First-principles data

Formula & Space group & Case & Theory & Result \\
\hline
WAlGe & #153 & slab: large & r²SCAN & adsorption energy of C by r2SCAN 1.69 eV \\
Sc3AlO6 & R-3 & neutral O vacancy, O-rich & r²SCAN & defect formation energy 7.01 eV \\